Within PBEsol, the band of the O-H stretch of OH bonded to Si (one mode per cell) at the reacting site after the step Hf-O-H* + ZnEt2 → Hf-O-ZnEt* + C2H6 (earlier: HfCl4 binds at O-H and loses Cl as HCl, then H2O replaces the grafted group's Cl with OH, releasing HCl (three times)) on SiO2(101) (α-cristobalite, 4.9 single silanols/nm²) (in-plane cell area of 1.6 nm²) (remark: not checked against measurements; another conformer than in r2SCAN+rVV10; the product may have lower forms; rough, from few k-points) is found to have an infrared intensity per cell, sum of the two in-plane polarizations of 350 km/mol.

The band of the C-C stretch of CH3 bonded to C (mixed with the skeletal bend at SiH2 bonded to N and O; bend of OH bonded to Ga and In; the 3rd highest in wavenumber of 3 such; one mode per cell) at the reacting site before the step O-H* + O-SiH2(NHtBu)* → (O)2SiH2* + tBuNH2 (earlier: SiH2(NHtBu)2 binds at O-H and loses NHtBu as tBuNH2) on amorphous InGaZnO4 with 6.9 OH/nm² (in-plane cell area of 1.2 nm²) was studied in r²SCAN+rVV10 (remark: not checked against measurements; one small patch, and a learned potential made the glass), where its IR intensity per cell with the field normal to the surface equals 24 km/mol.

Within r²SCAN+rVV10, the band of the scissor of SiH2 bonded to two Ge (one mode per cell) at the reacting site before the step SiH2* → SiH* + H* (bridging neighbouring atoms of two dimers in one row (Ge and Ge)) on otherwise clean Si(001)-(2×1) surface (in-plane cell area of 2.4 nm²) (remark: not checked against measurements) is found to have an IR intensity per cell with the field normal to the surface of 51 km/mol.

The band of the antisymmetric Hf-N stretch of N bonded to two C and Hf (mixed with the rock of CH3 bonded to N; one mode per cell) at the reacting site after the step N-H* + Hf(NMe2)4 → N-Hf(NMe2)3* + HNMe2 on β-Si3N4(0001) with 6.0 NH2 and 6.0 NH per nm² (1.5 nm² cell) was studied in PBEsol (remark: not checked against measurements; the product may have lower forms; less sure, as it couples to atoms that were held; rough, from few k-points), where its infrared intensity per cell, sum of the two in-plane polarizations equals 45 km/mol.

The band of the symmetric Si-C stretch of CH3 bonded to Si (one mode per cell) at the reacting site before the step O-H* + O-SiMe2(NMe2)* → (O)2SiMe2* + HNMe2 (earlier: SiMe2(NMe2)2 binds at O-H and loses NMe2 as HNMe2) on OH-terminated α-Al2O3(0001) with 15.3 bridging OH nm⁻² (in-plane cell area of 1.4 nm²) was studied in PBEsol (remark: not checked against measurements; rough, from few k-points), where its infrared intensity per cell, sum of the two in-plane polarizations equals 120 km/mol.

The band of the Si-H stretch of SiH bonded to two Ge and Si (one mode per cell) at the reacting site before the step Cl* + H* → HCl(g) (at neighbouring atoms of two dimers in one row (Si-Cl and Si-H)) on otherwise clean Si0.25Ge0.75(001)-2×1 (in-plane cell area of 2.5 nm²) was studied in PBEsol (remark: not checked against measurements; rough, from few k-points), where its infrared intensity per cell, sum of the two in-plane polarizations equals 5.6 km/mol.

The band of the C-C stretch of CH bonded to two C and Ru (mixed with the bend of CH bonded to two C and Ru; the highest in wavenumber of 3 such; 3 modes per cell) at the reacting site after the step RuCp2 → C10H9Ru* + H* (RuCp2 dissociates at a C-H bond of a ring) on Ru(0001) with a (2×2) O adlayer at quarter-monolayer coverage in hcp hollows (in-plane cell area of 1.0 nm²) was studied in PBEsol (remark: not checked against measurements; the product may have lower forms), where its IR intensity per cell with the field normal to the surface equals 0.1 km/mol.

The band of the rock of GeH3 bonded to Ge (2 modes per cell) at the reacting site before the step GeH3* → GeH* + H2(g) (at the two atoms of one dimer (Ge-GeH3 and Ge-H)) on otherwise H-covered Ge(001)-2×1 (2.6 nm² cell) was studied in PBEsol (remark: not checked against measurements), where its IR intensity per cell with the field normal to the surface equals 0.5 km/mol.

The band of the bend of SiH bonded to three Ge (2 modes per cell) at the reacting site before the step Si-H* + Hf(NEtMe)4 → Si-Hf(NEtMe)3* + HNEtMe on H-passivated Si0.5Ge0.5(100)-2×1 surface with one H atom per dimer atom (in-plane cell area of 1.2 nm²) was studied in PBEsol (remark: not checked against measurements; one random arrangement of the alloy), where its IR intensity per cell with the field normal to the surface equals 0.1 km/mol.

The band of the Al-O stretch of O bonded to Al and Hf (mixed with the Hf-O stretch of O bonded to Al and Hf; one mode per cell) at the reacting site after the step O-H* + HfCl4 → O-HfCl3* + HCl on AlN(10-10) with all Al on-top sites singly occupied by OH and all N on-top sites by H (in-plane cell area of 0.9 nm²) was studied in rev-vdW-DF2 (remark: not checked against measurements; the product may have lower forms), where its IR intensity per cell with the field normal to the surface equals 180 km/mol.

Within rev-vdW-DF2, the band of the O-H stretch of OH bonded to Si (one mode per cell) on a-Si2N2O with 1.7 NH2, 3.4 OH and 3.4 NH surface sites per nm² (in-plane cell area of 1.2 nm²) (remark: not checked against measurements; one small patch, and a learned potential made the glass) is found to have an IR intensity per cell with the field normal to the surface of 3.1 km/mol.

The band of the skeletal bend at Mo bonded to five F and three Rh (mixed with the skeletal bend at Rh bonded to F and 9 Rh; skeletal bend at Rh bonded to F, Mo and 9 Rh; the lower in wavenumber of 2 such; one mode per cell) at the reacting site after the step MoF6 → MoF5* + F* on bare Rh(111) (1.0 nm² cell) was studied in r²SCAN+rVV10 (remark: not checked against measurements; the product may have lower forms), where its IR intensity per cell with the field normal to the surface equals 0.0 km/mol.

The band of the bend of OH bonded to two Hf (the 2nd highest in wavenumber of 4 such; one mode per cell) at the reacting site after the step O-H* + O-HfCl3* → (O)2HfCl2* + HCl (earlier: HfCl4 binds at O-H and loses Cl as HCl; one surface proton had also moved) on (001) facet of monoclinic HfO2 hydroxylated to 7.6 bridging OH sites per nm² (in-plane cell area of 1.1 nm²) was studied in r²SCAN+rVV10 (remark: not checked against measurements; the product may have lower forms), where its IR intensity per cell with the field normal to the surface equals 52 km/mol.

The band of the Si-O stretch of O bonded to Ga and Si (mixed with the Ga-O stretch of O bonded to Ga and Si; one mode per cell) at the reacting site after the step O-H* + SiMe3(NMe2) → O-SiMe3* + HNMe2 on GaAs(110) with all Ga on-top sites singly occupied by OH and all As on-top sites by H (in-plane cell area of 1.4 nm²) was studied in r²SCAN+rVV10 (remark: not checked against measurements; the product may have lower forms), where its IR intensity per cell with the field normal to the surface equals 210 km/mol.

The band of the antisymmetric stretch of H bonded to Mo and Si (mixed with the symmetric stretch of H bonded to Mo and Si; one mode per cell) at the reacting site after the step SiH2Cl* → SiH2* + Cl* (earlier: SiH2Cl2 dissociates at its bond to Cl) on clean Mo(110) (in-plane cell area of 1.1 nm²) was studied in PBEsol (remark: not checked against measurements; the product may have lower forms), where its IR intensity per cell with the field normal to the surface equals 0.4 km/mol.